Q: What does r2SCAN+U give for Ti2VO4 in C2/m, monoclinic (temperature: 300) (remark: without scattering by spins)?
A: The lattice thermal conductivity in its best direction at 300 K by the Boltzmann equation in r2SCAN+U is 21.96 W/(m K), the mean lattice thermal conductivity with one isotope of each element at 300 K by the Boltzmann equation in r2SCAN+U is 18.94 W/(m K), the lattice thermal conductivity along a at 300 K by the Boltzmann equation in r2SCAN+U is 13.93 W/(m K), the lattice thermal conductivity along b at 300 K by the Boltzmann equation in r2SCAN+U is 20.28 W/(m K) and the lattice thermal conductivity along c at 300 K by the Boltzmann equation in r2SCAN+U is 21.60 W/(m K).